First-principles data

Q: What does HSE06 hybrid DFT give for LuMoN3 (Ama2)?
A: The ΔHf is -0.88 eV per atom.

Q: What does DFT (PBEsol) give for AgK2O4P (I-42m) (remark: doubtful: the cell is unstable against strain in DFT)?
A: The elastic stiffness c11 is 65.98 GPa, the elastic stiffness c12 is 48.90 GPa, the elastic stiffness c13 is 40.32 GPa, the elastic stiffness c33 is 111.2 GPa and the elastic stiffness c44 is -9.37 GPa.

Task: estimate the r2SCAN meta-GGA result for Cd2Mg2S5SeZn2 (P1).
Answer: mean high-frequency relative permittivity 4.941 and direction-averaged n(0) 2.223

Q: What does DFT-LDA give for KO2Tl (P-3m1) (on the lattice of KInO2)?
A: The calculated E_gap is 1.10 eV.